Simulation summary

V2CCl2 in P-3m1; r2SCAN; T_vis (daylight, 200 nm thick film) 0.00 %; −ε′/ε″ (555 nm) 0.00; 555 nm reflectivity 30 %; ΔR between polarizations at 555 nm 19 points
ScTaN2 in P6_3/mmc; r2SCAN; T_vis (daylight, 200 nm thick film) 0.00 %; −ε′/ε″ (555 nm) 0.00; 555 nm reflectivity 49 %; ΔR between polarizations at 555 nm 2 points